transition-state theory on rev-vdW-DF2//r2SCAN+rVV10 run on amorphous SiO2 surface bearing 1.4 free OH groups per square nanometer, etch step (*O)3Si(OH) + HCl(g) → (*O)3SiCl + H2O(g) (HCl replacing OH), initial coordination shell of the reacting Si: 4 O at 1.62, 1.64, 1.64 and 1.66 Å, scissile bond 1.62 Å, supercell area 1.45 nm² (remark: r2SCAN+rVV10 missed its lab check on barriers; one patch of a glass that a learned potential made; one site of one small amorphous model; other bonds change too; the surface is metastable, as it has a lower form) finished: log10 of the forward rate constant (s⁻¹) at 25 °C, starting from the adsorbed reactant = -9.1, log10 of the forward rate constant (s⁻¹) at 250 °C, starting from the adsorbed reactant = -0.1, log10 of the forward rate constant (s⁻¹) at 600 °C, starting from the adsorbed reactant = 4.7